At the PBE level, CoNiO2 (P2/m) shows an average volume per atom of 9.3 Å3/atom.